Computed values

According to r2SCAN, AgAu₂O₄ (I4₁/a) has an Ag 4d electron count per atom (filled states) of 9.5, a VBM-referenced center of mass of the occupied Ag 4d partial DOS of -2.95 eV, an Au 5d electron count per atom (filled states) of 8.8, a VBM-referenced center of mass of the occupied Au 5d partial DOS of -4.69 eV, an O 2p electron count per atom (filled states) of 4.9 and a VBM-referenced center of mass of the occupied O 2p partial DOS of -3.81 eV.